Computed values

Crystal & Space group & Functional & Average DOS within approximately ±0.4 eV of the Fermi level [states/eV per atom] \\
\hline
W$_8$Mo & I4/mmm, no. 139 & r2SCAN+SOC & 0.430 \\